Simulation summary

When a (100) slab of rammelsbergite (NiAs₂) (space group Pnnm) (t_film = 11.8 Å) is calculated with DFT-PBEsol, the density of states within about 0.2 eV of the Fermi level is 0.334 states/eV per atom.
When a (101)-oriented Ir₂AuZn₃ surface (space group P4/mmm) (t_film = 11.6 Å) is calculated with r2SCAN+SOC, the density of states within about 0.2 eV of the Fermi level is 0.422 states/eV per atom.
We ran HSE12 on a (110)-oriented MgTiZn₂ surface (space group Fm3̄m) (t_film = 4.5 Å) and found that its density of states within about 0.2 eV of the Fermi level is 0.560 states/eV per atom.
We ran DFT-PBEsol on a (112̄0)-oriented ZrCuSn surface (space group P6̄m2) (t_film = 6.6 Å) and found that its density of states within about 0.2 eV of the Fermi level is 0.751 states/eV per atom.
We ran DFT-PBEsol on a (100)-oriented BaTeSe surface (space group Imm2) (t_film = 8.7 Å) and found that its density of states within about 0.2 eV of the Fermi level is 0.217 states/eV per atom.
We ran DFT-HSE06 on the (001) surface of Ta5NbMo6 (space group Immm) (6.8 Å film) and found that its density of states within about 0.2 eV of the Fermi level is 0.849 states/eV per atom.
When the (10-10) surface of ZrNbMn4 (space group P-3m1) (12.5 Å film) is calculated with DFT-r2SCAN, the density of states within about 0.2 eV of the Fermi level is 0.774 states/eV per atom, the spin polarisation near the Fermi level is -9.39 % and the largest spin moment on one atom is 4.078 μB.
When a (110)-oriented Mg₃Sc₄Ru surface (space group P4/mmm) (t_film = 4.5 Å) is calculated with DFT-r2SCAN, the density of states within about 0.2 eV of the Fermi level is 0.831 states/eV per atom.
We ran DFT (LDA) on a (112̄0)-oriented V₄ZnC₂S surface (space group P6̄m2) (t_film = 4.5 Å) and found that its density of states within about 0.2 eV of the Fermi level is 0.625 states/eV per atom.
We ran optPBE-vdW on a (0001)-oriented InSn₃ surface (space group P6₃/mmc) (t_film = 8.2 Å) (remark: doubtful) and found that its density of states within about 0.2 eV of the Fermi level is 0.754 states/eV per atom.
When the (101) surface of TaSn2 (space group I4/mcm) (6.5 Å film) is calculated with DFT-PBEsol (remark: doubtful: the cells may differ in a second way, such as a distortion that only some of them made, so their differences needn't come from the stated change), the density of states within about 0.2 eV of the Fermi level is 0.703 states/eV per atom.
When a (112̄0)-oriented TaMo₂CN₂ surface (space group P6̄m2) (t_film = 5.8 Å) is calculated with HISS, the density of states within about 0.2 eV of the Fermi level is 0.388 states/eV per atom.
When the (11-20) surface of ScPdSi (space group P-6m2) (4.2 Å film) is calculated with DFT-PBEsol, the density of states within about 0.2 eV of the Fermi level is 0.756 states/eV per atom.
When a (101)-oriented Nb₂Co surface (space group I4/mcm) (t_film = 3.8 Å) is calculated with HISS+SOC, the density of states within about 0.2 eV of the Fermi level is 0.786 states/eV per atom.
We ran DFT-r2SCAN on the (110) surface of MgSc2Hf (space group P4/mmm) (6.8 Å film) and found that its density of states within about 0.2 eV of the Fermi level is 1.430 states/eV per atom.
We ran DFT-r2SCAN on Y₃ZnGa₃Ge₂ (space group P6̄2m) and found that its density of states within about 0.2 eV of the Fermi level is 0.300 states/eV per atom.